Q: What does r²SCAN+rVV10 with HSE06 band edges give for Al(110) on top of ZnV2O6(001) (remark: this method failed a lab check: a barrier's change between two metals on one substrate)?
A: The electron barrier height is 0.505 eV and the hole barrier height is 3.08 eV.

Q: What does r²SCAN+rVV10 with HSE06 band edges give for I41md NbP(103) on Fm-3m CdF2(111) (remark: this method failed a lab check: a barrier's change between two metals on one substrate)?
A: The electron barrier height is 0.393 eV and the hole barrier height is 4.83 eV.

Task: estimate the r²SCAN with HSE06 band edges result for Ti5Ge3 deposited on ZnTe(110) (remark: this method failed a lab check: a barrier's change between two contacts on one III–V crystal; this method failed a lab check: a barrier's change between two nitrides or other such compounds on Si or Ge).
Answer: electron barrier height 0.863 eV and hole barrier height 1.10 eV

Task: estimate the r²SCAN with HSE06 band edges result for LaSi deposited on SiGe(001).
Answer: electron barrier height 0.436 eV and hole barrier height 0.598 eV

Q: What does r²SCAN+rVV10 with HSE06 band edges give for HoHg(110) on top of AlN(11-20) (remark: this method failed a lab check: a barrier's change between two metals on one substrate; 4f levels left out)?
A: The electron barrier height is 2.52 eV and the hole barrier height is 3.12 eV.

Q: What does r²SCAN+rVV10 with HSE06 band edges give for Ti(10-10) on top of CoO(100) (remark: this method failed a lab check: a barrier's change between two metals on one substrate)?
A: The electron barrier height is 2.07 eV and the hole barrier height is 1.54 eV.

Q: What does r²SCAN with HSE06 band edges give for Yb deposited on ZnS(001) (remark: this method failed a lab check: a barrier's change between two contacts on one III–V crystal; this method failed a lab check: a barrier's change between two nitrides or other such compounds on Si or Ge)?
A: The electron barrier height is 0.559 eV and the hole barrier height is 2.80 eV.

Task: estimate the r²SCAN with HSE06 band edges result for PtSi deposited on SiGe(110).
Answer: electron barrier height 0.813 eV and hole barrier height 0.221 eV

Q: What does r²SCAN+rVV10 with HSE06 band edges give for Al(110) on top of AgCd2GaS4(100) (remark: this method failed a lab check: a barrier's change between two metals on one substrate)?
A: The electron barrier height is 0.430 eV and the hole barrier height is 1.80 eV.

Task: estimate the r²SCAN with HSE06 band edges result for CaSi deposited on BeTe(001) (remark: this method failed a lab check: a barrier's change between two contacts on one III–V crystal; this method failed a lab check: a barrier's change between two nitrides or other such compounds on Si or Ge).
Answer: electron barrier height 1.44 eV and hole barrier height 0.968 eV

Q: What does r²SCAN+rVV10 with HSE06 band edges give for Cmcm SrSn(111) on R-3 BaSnF6(11-20), fit 3 (remark: this method failed a lab check: a barrier's change between two metals on one substrate)?
A: The electron barrier height is 0.271 eV and the hole barrier height is 7.48 eV.